DFT results

Within DFT-r2SCAN, V₄Mn₃ in #166 is found to have a density of 7.360 g/cm³, a mean distance to the nearest neighbour of 2.456 Å, a lattice constant a of 4.053 Å, a lattice constant c of 17.54 Å and a mean distance from the Mn site to its 8 nearest neighbours of 2.477 Å.

Sn₁₃C in #44 was studied in DFT-r2SCAN, where its density equals 5.764 g/cm³, its mean distance to the nearest neighbour equals 2.660 Å, its lattice constant a equals 4.474 Å, its lattice constant b equals 31.61 Å, its lattice constant c equals 6.337 Å and its mean distance from the Sn site to its first shell of neighbours equals 2.786 Å.

Within r2SCAN+rVV10, Ti₃TaSe₈ in #164 is found to have a density of 5.990 g/cm³, a mean distance to the nearest neighbour of 2.562 Å, a lattice constant a of 3.528 Å, a lattice constant c of 24.60 Å and a mean distance from the Ti site to its 6 nearest neighbours of 2.549 Å.

Experiment gives NdOI (P4/nmm) a = 4.056, c = 9.183 Å (PbFCl type). Within rev-vdW-DF2, NdOI in #129 is found to have a density of 6.454 g/cm³, a mean distance to the nearest neighbour of 2.683 Å, a lattice constant a of 4.046 Å, a lattice constant c of 9.025 Å and a mean distance from the Nd site to its 4 nearest neighbours of 2.323 Å.

When InCl (P213) is measured, the density is 4180 kg/m³ (298 K). InCl in #225 was studied in DFT-HSE06, where its density equals 3.694 g/cm³, its mean distance to the nearest neighbour equals 3.232 Å, its lattice constant a equals 6.465 Å and its mean distance from the Cl site to its 6 nearest neighbours equals 3.232 Å.

Within DFT-HSE06, YGaO₃ in #221 is found to have a density of 6.289 g/cm³, a mean distance to the nearest neighbour of 2.053 Å, a lattice constant a of 3.793 Å and a mean distance from the Y site to its 12 nearest neighbours of 2.682 Å.

Within DFT-PBEsol, U₂Cu₄P₅ in #139 is found to have a density of 8.899 g/cm³, a mean distance to the nearest neighbour of 2.482 Å, a lattice constant a of 3.759 Å, a lattice constant c of 23.37 Å and a mean distance from the P site to its first shell of neighbours of 2.552 Å.

Within DFT-PBEsol, Cr₈N in #136 is found to have a density of 7.454 g/cm³, a mean distance to the nearest neighbour of 2.089 Å, a lattice constant a of 8.238 Å, a lattice constant c of 2.823 Å and a mean distance from the Cr site to its first shell of neighbours of 2.368 Å.